1. GaCu<sub>2</sub>LaGe (#107): WC DOS near E<sub>F</sub> (about ±0.2 eV) 0.383 states/eV per atom
2. TiNa<sub>2</sub>TeO<sub>6</sub> (#146), (0001) plane strained biaxially by -2.4%, remaining dimensions unchanged: r2SCAN softest optical mode frequency at q = 0 (negative if unstable) 168.9 cm^-1